First-principles data

Compound, Space group, Case, Method, Remark, Result
CoPdGe2Si2, R3m, "(11-20) surface, 4.0 Å film", HSEsol, doubtful: it includes the strain energy of another functional's geometry, surface energy σ 1.32 J/m^2
In3 La3 Pt2, P-62m, -, r2SCAN meta-GGA, -, ΔH_f -0.96 eV per atom
B1 N2 Sc1, P3m1, "(11-20)-oriented surface, 4.6 Å film", HLE17, -, electron affinity (EA) 2.70 eV
ordered NbAs₀.₂₅P₀.₇₅, Cm, "neutral arsenic on the phosphorus site (As_{P}) (site 5 of 6), 32-atom cell, from the pure elements", DFT (PBEsol), -, E_form 0.75 eV
GaAl2As3, P3m1, "Ge substituting for As (next to 1 Al and 3 Ga), 1 in 12", optB88-vdW, doubtful, total magnetic moment per cell 0.020 μB; largest local spin magnetic moment μ_spin 0.005 μB
Ba1 Co1 Ga6, P4/mmm, "cobalt-site nickel (Ni_{Co}), 1 in 4", r2SCAN+rVV10, -, mean density of states in a window of roughly ±0.4 eV centred on E_F 0.437 states/eV per atom
Ge1 Hf3 O8, P2/m, "neutral hafnium vacancy (V_{Hf}) (site 1 of 2), 24-atom cell", sX-LDA, -, calculated maximum bandgap in the neighbourhood of the Fermi energy 2.701 eV; calculated occupied-unoccupied gap 2.701 eV; total magnetic moment per cell 4 μB; largest local spin magnetic moment μ_spin 0.856 μB
Mg4 Zr5, I4/mmm, -, DFT (PBEsol), -, ΔH_f 0.04 eV per atom
SbSe2, C2/m, -, HSE06+D3, -, a-axis length 11.32 angstrom; b 4.023 angstrom; unit-cell edge length c 8.024 angstrom; mass per unit volume 5.441 g/cm^3; nearest-neighbor distance averaged over all atoms 2.499 angstrom; lattice angle β of the conventional cell 110.8 deg
Sc6As2PSb2Bi, C2/m, -, PET-MAD-S 1.6 (machine-learned potential), -, G_VRH 50.43 GPa; polycrystalline Young's modulus (Hill) 124.4 GPa; maximum zone-centre phonon frequency ω_max of the modelled cell 283.7 cm⁻¹; formation energy referenced to the C2/m phases of Sc₆As₃Sb₂Bi and Sc₆P₃Sb₂Bi -0.944 meV atom⁻¹; Poisson's ratio (Hill) 0.234; longitudinal sound velocity v_l (polycrystalline) 5.144 km/s
ordered Mg₀.₁₂₅Cd₀.₅Hg₀.₃₇₅S, P3m1, "mercury-site zinc (Zn_{Hg}) (site 3 of 3), 1 in 9", r2SCAN meta-GGA, -, substitution energy E_sub -1.47 eV
C1 Hf2 In1, R3m, "hafnium-site zirconium (Zr_{Hf}) (site 1 of 2), 1 in 14", DFT (PBEsol), -, substitution energy E_sub -0.02 eV
ScAu2Al, Fm-3m, -, r2SCAN+rVV10, -, mean density of states in a window of roughly ±0.4 eV centred on E_F 0.388 states/eV per atom
Sn2Si3, I-4m2, "Bi substituting for Sn (site 2 of 3), 1 in 12", r2SCAN meta-GGA, -, substitution energy E_sub 1.17 eV
In2 Sc1 Y2, P4/mbm, "(101)-oriented surface, 7.6 Å film", HSE06 hybrid DFT, -, E_vac − E_F 3.42 eV
Cu1 Sb1 Te1, Pnma, "(100)-oriented surface, 12.8 Å film", r2SCAN meta-GGA, -, surface energy σ 0.33 J/m^2
CsRbTlSb, Imm2, "(100) surface, 4.6 Å film", MS-B86bl, doubtful: it includes the strain energy of another functional's geometry, surface energy σ 0.14 J/m^2
Ir1 Mg2 Si2, P4/mbm, "neutral interstitial iridium (Irᵢ), 40-atom cell", DFT (PBEsol), -, mean density of states in a window of roughly ±0.4 eV centred on E_F 0.225 states/eV per atom
Mn3 Se4 Te2, P3m1, "selenium-site phosphorus (P_{Se}) (site 3 of 4), 1 in 16", r2SCAN+rVV10, -, a-axis length 3.672 angstrom; unit-cell edge length c 17.23 angstrom; average distance from the dopant site to its 3 nearest neighbors 2.401 angstrom; volume change per atom -1.058 %
Ni2 Pd5, I4/mmm, "(100)-oriented surface, 5.4 Å film", MEAM (force field), -, surface energy σ 1.69 J/m^2
Hf1 In1 Pt1 Rh1, -, "thin film exposing the (100) face, about 8 Å thick", DFT (PBEsol), -, a-axis length 4.199 angstrom; b 7.594 angstrom; nearest-neighbor distance averaged over all atoms 2.736 angstrom; out-of-plane distance between the outermost atoms 6.964 angstrom
Ag1 Al5 Ti4, P4/mmm, -, PET-MAD-S 1.6 (machine-learned potential), -, G_VRH 57.55 GPa; polycrystalline Young's modulus (Hill) 146.4 GPa; elastic constant C11 202.8 GPa; elastic constant C12 34.92 GPa; elastic constant C13 83.13 GPa; elastic constant C33 156.3 GPa
Pd4AuZn5, P4/mmm, "(110) surface, 6.1 Å film", r2SCAN meta-GGA, -, nearest-neighbor distance averaged over all atoms 2.620 angstrom; slab thickness between the outermost nuclei 4.287 angstrom; shortest interatomic distance 2.561 angstrom
Sn1 Ti3, Pm-3m, "titanium-site platinum (Pt_{Ti}), 1 in 24", DFT (PBEsol), -, mean density of states in a window of roughly ±0.4 eV centred on E_F 1.421 states/eV per atom